First-principles data

[MACE-MPA-0 (machine-learned potential)] Ag3Mo (space group Fm-3m) (remark: not the ground state): energy of formation = 0.64 eV/atom
[PET-OMat-S (machine-learned potential)] NiHfGe (space group F-43m), keeping the HfNiSn lattice: bulk modulus = 80 GPa
[SevenNet-l3i5 (machine-learned potential)] ordered Zr0.25Ti0.75N (space group Pm-3m): volume = 10.4 Å³/atom
[DFT-LDA] WZ InP: elastic constant C33 = 138.3 GPa, elastic constant C44 = 27.58 GPa, Poisson's ratio (Hill average) = 0.296, Vickers hardness (empirical estimate) = 5.047 GPa, longitudinal speed of sound in a polycrystal = 4.869 km/s, transverse speed of sound in a polycrystal = 2.622 km/s; vs measured: InP (F-43m): Poisson's ratio = 0.36, microindentation hardness = 4.3 GPa (300 K); InP (zincblende, F-43m): longitudinal speed of sound = 5.13 km/s (300 K), transverse speed of sound = 3.1 km/s (300 K)
[SevenNet-0 (machine-learned potential)] Zn2MgO3 (space group P-3m1), ε_biax = +4.5% in the (0001) plane, all other strains zero: energy relative to the unstrained cell = 46.78 meV/atom, mean in-plane stress, positive in tension = 15.61 GPa
[SevenNet-l3i5 (machine-learned potential)] ZnScInO4 (space group R3m), under biaxial strain of -1% in the (0001) plane: energy relative to the unstrained cell = 2.395 meV/atom, mean in-plane stress, positive in tension = -2.981 GPa
[GGA-PBEsol] ordered Mo0.5W0.5Te1.5S0.5, free-standing 2D crystal: electron affinity = 3.82 eV
[GGA-PBEsol] SnSrSe3 (space group P63/mmc) (remark: without LO-TO splitting): top optical phonon = 212 cm-1